First-principles data

[LAK on r2SCAN geometries] amorphous gallium-zinc oxide (1:1 Ga:Zn), O atom (bonded to 3 Ga at 1.83 to 1.93 Å), undefected host, quenched structure no. 7 (remark: such values missed their lab check; a learned potential made the glass): ¹⁷O quadrupolar coupling constant C_Q = 5.34 MHz
[r2SCAN with semicore states] amorphous 1:4:1 indium-gallium-zinc oxide, O atom (bonded to 1 In and 2 Ga at 1.81 to 2.10 Å), undefected host, quenched structure no. 3 (remark: such values missed their lab check; a learned potential made the glass; the sign means little, as η is near 1): ¹⁷O quadrupolar coupling constant C_Q = 3.43 MHz
[r2SCAN with semicore states] amorphous 2:3:1 indium-gallium-zinc oxide, O atom (bonded to 3 In and 1 Ga at 1.91 to 2.44 Å), undefected host, quenched structure no. 8 (remark: such values missed their lab check; a learned potential made the glass): ¹⁷O quadrupolar coupling constant C_Q = 3.07 MHz
[r²SCAN] amorphous 2:1:2 indium-gallium-zinc oxide, O atom (bonded to 2 In and 2 Zn; 3.59 Å from the defect) at an O vacancy holding one H (charge +1; as H on metal; the missing O was bonded to 3 In and 1 Zn; nearest metals In at 1.8 Å, Zn at 2.0 Å, In at 2.2 Å, Ga at 3.5 Å and Zn at 3.7 Å) (remark: such values missed their lab check; a learned potential made the glass; includes a lasting rearrangement of the glass): ¹⁷O quadrupolar coupling constant C_Q = 2.12 MHz, EFG asymmetry parameter η = 0.49
[LAK on r2SCAN geometries] amorphous In-Ga-Zn oxide (In:Ga:Zn = 3:2:1), O atom (bonded to 3 In and 1 Zn; 3.92 Å from the defect) at interstitial H (charge -1; as H on metal; nearest metals Zn at 1.7 Å, In at 1.8 Å, In at 2.6 Å, In at 3.3 Å and Ga at 3.7 Å) (remark: such values missed their lab check; a learned potential made the glass; usually not the lowest form at this charge): ¹⁷O quadrupolar coupling constant C_Q = 2.76 MHz
[r²SCAN] amorphous In-Ga oxide (In:Ga = 1:5), O atom (of a hydroxyl; neighbours Ga at 1.91 Å (which has 6 O), Ga at 2.13 Å (4 O), Ga at 2.18 Å (5 O); H at 0.978 Å; 0.98 Å from the defect) at interstitial H (charge -1; as a hydroxyl; nearest metals Ga at 2.2 Å, Ga at 2.3 Å, Ga at 2.3 Å, Ga at 2.6 Å and Ga at 2.7 Å) (remark: such values missed their lab check; a learned potential made the glass; metals trap two of the electrons, and in HSE06 such forms are almost never as stable as charge +1; includes a lasting rearrangement of the glass; the sign means little, as η is near 1): ¹⁷O quadrupolar coupling constant C_Q = -4.59 MHz, EFG asymmetry parameter η = 0.87
[r2SCAN with semicore states] amorphous 4:1:1 indium-gallium-zinc oxide, O atom (bonded to 3 In and 1 Zn at 2.02 to 2.47 Å), undefected host, quenched structure no. 6 (remark: such values missed their lab check; a learned potential made the glass): ¹⁷O quadrupolar coupling constant C_Q = 2.33 MHz
[LAK on r2SCAN geometries] amorphous gallium-zinc oxide (2:1 Ga:Zn), O atom (bonded to 1 Ga and 2 Zn; 3.27 Å from the defect) at interstitial H (charge -1; as H on metal; nearest metals Ga at 1.5 Å, Ga at 3.3 Å, Zn at 3.3 Å, Ga at 3.3 Å and Ga at 3.4 Å) (remark: such values missed their lab check; a learned potential made the glass; usually not the lowest form at this charge; includes a lasting rearrangement of the glass): ¹⁷O quadrupolar coupling constant C_Q = 4.34 MHz
[LAK on r2SCAN geometries] amorphous indium-gallium oxide (1:2 In:Ga), O atom (bonded to 1 In and 2 Ga at 1.85 to 2.27 Å), undefected host, quenched structure no. 6 (remark: such values missed their lab check; a learned potential made the glass): ¹⁷O quadrupolar coupling constant C_Q = 4.82 MHz
[HSE06 on r2SCAN geometries] amorphous indium-zinc oxide (1:3 In:Zn), O atom (bonded to 1 In and 3 Zn; 3.88 Å from the defect) at interstitial H (charge -1; as H on metal; nearest metals Zn at 1.6 Å, Zn at 1.7 Å, Zn at 2.8 Å, Zn at 3.1 Å and Zn at 3.2 Å) (remark: such values missed their lab check; a learned potential made the glass; usually not the lowest form at this charge; includes a lasting rearrangement of the glass): ¹⁷O quadrupolar coupling constant C_Q = 2.42 MHz
[r²SCAN] amorphous 1:3:6 indium-gallium-zinc oxide, O atom (bonded to 1 In, 1 Ga and 1 Zn; 3.84 Å from the defect) at an O vacancy (charge 0; the missing O was bonded to 1 Ga and 3 Zn; nearest metals Zn at 1.4 Å, Ga at 1.6 Å, Zn at 2.4 Å, Zn at 2.6 Å and Zn at 3.3 Å) (remark: such values missed their lab check; a learned potential made the glass; includes a lasting rearrangement of the glass): ¹⁷O quadrupolar coupling constant C_Q = 3.67 MHz, EFG asymmetry parameter η = 0.45
[r²SCAN] amorphous indium-zinc oxide (5:1 In:Zn), O atom (bonded to 3 In and 1 Zn; to 4 In without the defect; 3.18 Å from the defect) at interstitial H (charge -1; as H on metal; nearest metals In at 1.9 Å, In at 1.9 Å, In at 3.2 Å, In at 3.2 Å and In at 3.5 Å) (remark: such values missed their lab check; a learned potential made the glass; usually not the lowest form at this charge; includes a lasting rearrangement of the glass): ¹⁷O quadrupolar coupling constant C_Q = 3.31 MHz, EFG asymmetry parameter η = 0.28
[HSE06 on r2SCAN geometries] amorphous 1:3:2 indium-gallium-zinc oxide, O atom (bonded to 2 Ga and 1 Zn; 2.97 Å from the defect) at interstitial H (charge -1; as a hydroxyl; nearest metals Ga at 2.4 Å, Ga at 2.7 Å, Ga at 2.7 Å, Zn at 2.7 Å and Zn at 2.7 Å) (remark: such values missed their lab check; a learned potential made the glass; metals trap two of the electrons, and in HSE06 such forms are almost never as stable as charge +1; includes a lasting rearrangement of the glass): ¹⁷O quadrupolar coupling constant C_Q = 5.58 MHz
[LAK on r2SCAN geometries] amorphous indium-gallium oxide (3:1 In:Ga), O atom (bonded to 1 In and 2 Ga; 2.75 Å from the defect) at interstitial H (charge -1; as H on metal; nearest metals In at 1.8 Å, In at 2.3 Å, Ga at 2.4 Å, Ga at 2.6 Å and Ga at 2.9 Å) (remark: such values missed their lab check; a learned potential made the glass; it may ionize in a larger cell; usually not the lowest form at this charge): ¹⁷O quadrupolar coupling constant C_Q = 4.65 MHz
[LAK on r2SCAN geometries] amorphous In-Ga-Zn oxide (In:Ga:Zn = 2:1:3), O atom (bonded to 2 In and 2 Zn; 2.84 Å from the defect) at an O vacancy holding two H (charge +2; as one H on metal and a hydroxyl; the missing O was bonded to 4 In; nearest metals In at 2.2 Å, In at 2.2 Å, In at 2.5 Å, Zn at 3.0 Å and In at 3.1 Å) (remark: such values missed their lab check; a learned potential made the glass; includes a lasting rearrangement of the glass): ¹⁷O quadrupolar coupling constant C_Q = 1.60 MHz
[LAK on r2SCAN geometries] amorphous indium-zinc oxide (1:2 In:Zn), O atom (bonded to 1 In and 3 Zn at 1.96 to 2.19 Å), undefected host, quenched structure no. 6 (remark: such values missed their lab check; a learned potential made the glass): ¹⁷O quadrupolar coupling constant C_Q = -1.87 MHz
[HSE06 on r2SCAN geometries] amorphous 5:1:3 indium-gallium-zinc oxide, O atom (bonded to 2 In and 2 Zn; 3.30 Å from the defect) at interstitial H (charge -1; as H on metal; nearest metals Zn at 1.7 Å, In at 1.9 Å, Zn at 2.6 Å, In at 3.2 Å and In at 3.3 Å) (remark: such values missed their lab check; a learned potential made the glass; usually not the lowest form at this charge; includes a lasting rearrangement of the glass): ¹⁷O quadrupolar coupling constant C_Q = -1.48 MHz
[LAK on r2SCAN geometries] low-density amorphous structure of InGaZnO₄ at 5.24 grams per cubic centimetre, O atom (bonded to 2 Ga and 2 Zn; to 2 Ga and 1 Zn without the defect; 3.22 Å from the defect) at an O vacancy with one H 2.4 Å away (charge -1; as H on metal; the missing O was bonded to 1 Ga and 2 Zn; the metals nearest to the vacant site are Zn at 1.5 Å, Ga at 1.6 Å, Zn at 1.6 Å, Zn at 3.5 Å and Ga at 3.6 Å) (remark: such values missed their lab check; a learned potential made the glass; metals trap two of the electrons, and in HSE06 such forms are almost never as stable as charge +1): ¹⁷O quadrupolar coupling constant C_Q = 3.23 MHz
[r²SCAN] amorphous 4:2:3 indium-gallium-zinc oxide, O atom (bonded to 2 In and 2 Zn; 3.18 Å from the defect) at an O vacancy with one H 2.2 Å away (charge -1; as H on metal; the missing O was bonded to 2 In and 2 Ga; the metals nearest to the vacant site are In at 1.5 Å, Zn at 1.7 Å, In at 2.3 Å, Ga at 2.8 Å and Ga at 3.7 Å) (remark: such values missed their lab check; a learned potential made the glass; metals trap two of the electrons, and in HSE06 such forms are almost never as stable as charge +1): ¹⁷O quadrupolar coupling constant C_Q = 1.15 MHz, EFG asymmetry parameter η = 0.45
[LAK on r2SCAN geometries] amorphous indium-zinc oxide (2:1 In:Zn), O atom (bonded to 3 In and 1 Zn; 2.77 Å from the defect) at an O vacancy (charge +2; the missing O was bonded to 4 In; nearest metals In at 2.4 Å, In at 2.5 Å, In at 2.5 Å, In at 2.7 Å and Zn at 3.5 Å) (remark: such values missed their lab check; a learned potential made the glass): ¹⁷O quadrupolar coupling constant C_Q = -3.00 MHz
[r²SCAN] amorphous 1:1:2 indium-gallium-zinc oxide, O atom (bonded to 1 In, 1 Ga and 1 Zn; 3.37 Å from the defect) at an O vacancy (charge +2; the missing O was bonded to 1 Ga and 2 Zn; nearest metals Zn at 2.4 Å, Zn at 2.5 Å, Ga at 3.0 Å, Zn at 3.1 Å and Ga at 3.3 Å) (remark: such values missed their lab check; a learned potential made the glass): ¹⁷O quadrupolar coupling constant C_Q = 4.69 MHz, EFG asymmetry parameter η = 0.79
[r²SCAN] amorphous indium-gallium oxide (2:1 In:Ga), O atom (bonded to 3 In and 1 Ga; to 2 In and 1 Ga without the defect; 2.51 Å from the defect) at interstitial H (charge -1; as H on metal; nearest metals In at 1.8 Å, In at 2.3 Å, Ga at 2.5 Å, In at 3.2 Å and Ga at 3.5 Å) (remark: such values missed their lab check; a learned potential made the glass; usually not the lowest form at this charge): ¹⁷O quadrupolar coupling constant C_Q = 4.93 MHz, EFG asymmetry parameter η = 0.53
[HSE06 on r2SCAN geometries] amorphous In-Ga-Zn oxide (In:Ga:Zn = 3:1:2), O atom (bonded to 2 In and 2 Zn; 3.26 Å from the defect) at an O vacancy (charge 0; the missing O was bonded to 3 In and 1 Ga; nearest metals In at 1.9 Å, In at 2.1 Å, In at 2.3 Å, Ga at 2.9 Å and Zn at 3.3 Å) (remark: such values missed their lab check; a learned potential made the glass): ¹⁷O quadrupolar coupling constant C_Q = 1.78 MHz
[r2SCAN with semicore states] amorphous gallium-zinc oxide (5:1 Ga:Zn), O atom (bonded to 3 Ga at 1.87 to 1.93 Å), undefected host, quenched structure no. 7 (remark: such values missed their lab check; a learned potential made the glass): ¹⁷O quadrupolar coupling constant C_Q = 5.64 MHz